{"formula": "Zn substituting for Al at the Σ5 (310)[001] symmetric tilt grain boundary in CsCl-type RhAl", "case": "one solute atom per 0.84 nm²", "xc": "RPBE", "remark": "not checked against measurements", "segregation energy from a substitutional site in bulk RhAl (negative if bound) (most stable site) [eV]": -0.11}
{"formula": "Al-site Ti at the coincidence interface of RhAl(110) on O-terminated α-quartz SiO2(0001)", "case": "interfacial solute density of one atom per 1.25 nm², 10:6 surface cells in coincidence at 0°, SiO2 side strained by 0.9% and -1.1%", "xc": "RPBE", "remark": "not checked against measurements; an idealized interface, with no sites tried inside the SiO2; the partner has distorted", "segregation energy from a substitutional site in bulk RhAl (negative if bound) (most stable site) [eV]": -0.78}